Simulation summary

## InGaAsP in R3m, no. 160
HSE06 results
calculated energy band gap: 0.66 eV

## V4SiC2 in Cmcm, no. 63
r²SCAN results
ΔHf: -0.61 eV/atom

## SnAs4S7 in P-3m1
HSE06+D3 results
average volume per atom: 19.8 Å^3/atom

## TaNb4Sb4 in I4/m, no. 87
r2SCAN+rVV10 results
magnetic moment per atom: 0.00 μB per atom

## Sr2Nb5O9 in P4/mmm, no. 123
r2SCAN, for the best-conducting or the mean polarisation results
remark: above a zero of ε1 at 0.90 eV that is too damped to count
lowest plasmon energy for the electric field along the most conductive direction or averaged over directions: 13.32 eV

## SrS2 in I4/mcm, no. 140
r²SCAN results
r2SCAN-BTE κl ∥ a at 300 K: 4.83 W/mK
lattice thermal cond. κ_latt ∥ b (T = 300 K, r2SCAN, Boltzmann eq.): 4.83 W/mK
κL along c at 300 K (r2SCAN-BTE): 4.31 W/mK
Λ50 at 300 K (phonon BTE, r2SCAN): 21.8 nm
κL (avg., isotopically pure, 300 K, r2SCAN-BTE): 4.68 W/mK
relative weight of four-phonon processes in the scattering of heat-conducting phonons at 300 K (r2SCAN Boltzmann transport): 7.3 %

## LiSr3Tl in Cmcm, no. 63
r²SCAN results
hyperbolic window width ΔE: 0.00 eV
chroma √(a*² + b*²): 5
perceptual lightness L*: 74.8
a* value: 5
b* value: 0.0
lowest principal plasma energy: 2.19 eV

## Cu6MoO8 in Pm-3, no. 200
r²SCAN results
K0: 168 GPa

## FeCo5Al4 in P4/mmm, no. 123
Meep, on r2SCAN results
WGP extinction ratio at 365 nm: 22.6 dB
optical transmission through the wire-grid polarizer (WGP) at 365 nm: 65 %

## Ni6SiAs in Cmcm, no. 63, (111) slab, no spin
r²SCAN results
vacuum work function: 4.93 eV

## InTe in R3m, no. 160
HSE06+D3 results
ΔHf: -0.37 eV/atom
experimental value: InTe (I4/mcm): formation enthalpy -17.2 kcal/mol (298 K)

## Nb2SnC MAX phase in P63/mmc, no. 194
anisotropic Eliashberg theory in r2SCAN results
anisotropic Migdal–Eliashberg critical temperature Tc calculated with r²SCAN: 1.4 K
experimental value: superconducting temperature 7.8 K